| compound | space group | functional | computed excess of the least direct gap over the band gap in TASK [eV] |
|---|---|---|---|
| Ta₄HfBa₃O₁₅ | Pc | TASK | 0.31 |
| ThLi₂N₂ | P3̄m1 | TASK | 0.16 |
| Y3GaS6 | R3 | TASK | 0.22 |
| BaCu2S2 | Pnma | TASK | 0.00 |
| delafossite AlAgO₂ | R3̄m | TASK | 1.65 |
| Ba2YInTe5 | Cmc21 | TASK | 0.00 |
| BeHgS₂ | I4̄2d | TASK | 0.00 |
| Al₂MgGeN₄ | Pmn2₁ | TASK | 0.00 |
| NbSnO₄ | Cm | TASK | 0.34 |
| Sn₂CdBeP₄ | I4̄ | TASK | 0.12 |
| NbLa₂KO₆ | C2/m | TASK | 0.02 |
| Au₈GeS₆ | Pna2₁ | TASK | 0.06 |
| BeCd₃S₄ | Pmn2₁ | TASK | 0.00 |
| In₃Hg₂Ag₃Te₈ | P4̄ | TASK | 0.00 |
| Sr₄LaO₁₀B₃ | Cm | TASK | 0.00 |
| SrCeO3 | Pnma | TASK | 0.00 |
| SnSr₂O₄ | Cmce | TASK | 0.08 |
| ZnMoO4 | P2/c | TASK | 0.06 |
| MgCaSrAs₂ | Cmc2₁ | TASK | 0.25 |
| Mg2ZnTe3 | Cc | TASK | 0.00 |
| Mg2In2SeS4 | P-3m1 | TASK | 0.00 |
| Sc₂Ba₃F₁₂ | P4/mbm | TASK | 0.00 |
| monoclinic AlNbO4 | C2/m | TASK | 0.20 |
| Ga₂MgSe₂S₂ | R3̄m | TASK | 0.00 |